Calculated properties

Ag9Mg2Sr (R-3m) / r²SCAN / ρλ product along the least favorable axis: 18.0 ×10⁻¹⁶ Ω m²
Al3Pt2RhZr3 (P-62m) / r²SCAN / ρλ product along the least favorable axis: 52.2 ×10⁻¹⁶ Ω m²